distrontium cuprate (space group #71), (001) plane strained biaxially by +2.4%, remaining dimensions unchanged by r2SCAN -> N(E) within ~0.2 eV of EF 0.115 states/eV per atom, E(ε) − E(0) 11.44 meV atom⁻¹, mean biaxial stress (tension positive) 4.945 GPa
AgAl₅ (space group #47) by HSE06 (remark: doubtful) -> N(E) within ~0.2 eV of EF 0.302 states/eV per atom